DFT results

formula & space group & functional & remark & energy relative to the composition-weighted average of CsK$_2$I$_3$ and CsNa$_2$I$_3$ in their P$\bar{3}$m1 forms [meV atom⁻¹] \\
\hline
Cs2 I6 K1 Na3 & Cm & HSE06 hybrid DFT & doubtful: it includes the strain energy of another functional's geometry & 5.604 \\